Calculated properties

SbAs3Te6 (space group Cm, no. 8) by r2SCAN+D4 -> E_form 0.0 eV atom⁻¹
Sr3Ir(CN)3 (space group P6_3/m, no. 176) by r²SCAN -> E_form -0.8 eV atom⁻¹
CdGaSbS (space group Pca2_1, no. 29) by r2SCANh -> E_form -0.5 eV atom⁻¹
Y2TeO6 (space group P2_12_12_1, no. 19) by r²SCAN -> E_form -2.8 eV atom⁻¹
MnVO4 (space group Pnma, no. 62) by r2SCAN+U -> E_form -2.2 eV atom⁻¹
Mg6Ge2Si (space group Immm, no. 71) by r²SCAN -> E_form -0.3 eV atom⁻¹
Bi4Ta2O11 (space group P-1, no. 2) by HSE -> E_form -1.9 eV atom⁻¹
Sc3SeS2 (space group P63mc) by r²SCAN -> E_form -2.0 eV atom⁻¹
Ag4Au3Ga (space group I4/mmm, no. 139) by r2SCAN+rVV10 -> E_form -0.1 eV atom⁻¹
SrGa2Te4 (space group I-4, no. 82) by HSE -> E_form -0.8 eV atom⁻¹
distrontium iridium tetroxide (space group I4/mmm, no. 139) by r²SCAN -> E_form -2.2 eV atom⁻¹
Mg3SeS2 (space group Immm) by r2SCAN+rVV10 -> E_form -1.6 eV atom⁻¹
HfIrSi (space group Pnma, no. 62) by r²SCAN -> E_form -1.2 eV atom⁻¹
GaAl2Sb3 (space group Cc, no. 9) by r2SCANh -> E_form -0.3 eV atom⁻¹
Te3SeO8 (space group P-1, no. 2) by r2SCAN+rVV10 -> E_form -1.0 eV atom⁻¹
Nb4CoGe (space group P4/mcc, no. 124) by r²SCAN -> E_form -0.3 eV atom⁻¹
LaGaBiSb (space group C2221) by r²SCAN -> E_form -0.8 eV atom⁻¹
Mo3Si4 (space group I4/mmm) by r²SCAN -> E_form -0.2 eV atom⁻¹
Li5NbO5 (space group P-1, no. 2) by r²SCAN -> E_form -2.4 eV atom⁻¹
cobalt arsenic sulfide (space group P2_13, no. 198) by r²SCAN -> E_form -0.5 eV atom⁻¹
SrNiSn2 (space group Cmcm, no. 63) by r2SCAN+rVV10 -> E_form -0.5 eV atom⁻¹
KLa2NbO6 (space group P21/c) by HSE -> E_form -3.1 eV atom⁻¹
half-Heusler LiGaSi by HSEsol -> E_form -0.2 eV atom⁻¹
CuCo5S8 (space group F-43m, no. 216) by revTPSS -> E_form -0.4 eV atom⁻¹